Compound  Space group  Functional  Incompressibility [GPa]
K₂MgGeS₄  No. 121  DFT-PBEsol  28
In8P5Sb3  Pm  PET-OMAD-S (machine-learned potential)  53
ordered Na₁.₅Li₀.₅Te  No. 115  DFT-PBEsol  22
BaPt₂Ni intermetallic  No. 166  MACE-MPA-0 (machine-learned potential)  75